Calculated properties

| Crystal | System | Functional | Remark | Result |
|---|---|---|---|---|
| interface-adjacent H interstitial in the Al2O3/Al0.25Ga0.75N(0001) heterostructure | a-Al2O3/Al0.25Ga0.75N(0001) (Ga face) interface 1, 1.2 Å into the a-Al2O3, 1 O bonded at q = +1, 1 Al bonded at q = -1 | DFT (r2SCAN) | one site in one model; a metastable level in HSE06; the H stays a proton, with its electrons on the stack's own atoms; its depth differs with its charge; the same calculation in HSE06 missed its lab check | (0/-1) charge transition level above the VBM of Al0.25Ga0.75N 2.25 eV |
| H_i near the Si3N4/Al0.25Ga0.75N interface, both polar faces of Al0.25Ga0.75N | 1.2 Å into the Al0.25Ga0.75N from interface 1, the metal face, (0001), of Al0.25Ga0.75N against Si3N4, bonded to 1 N at charge +1, bonded to 2 Al + 1 Ga at charge -1 | HISS | one site in one model; a metastable level in HSE06; the H stays a proton, with its electrons on the stack's own atoms; its depth differs with its charge; the same calculation in HSE06 missed its lab check | (0/-1) charge transition level above the VBM of Al0.25Ga0.75N 2.89 eV |
| N dangling bond (backed by three Ga) with added H near the interface of SiO2 on the polar faces of Al0.25Ga0.75N | depth 1.1 Å in the Al0.25Ga0.75N, N-polar (000-1) face against SiO2, interface 2 | HISS | one site in one model; a lower structure may be missing; the same calculation in HSE06 missed its lab check | (+1/0) charge transition level above the VBM of Al0.25Ga0.75N 0.71 eV |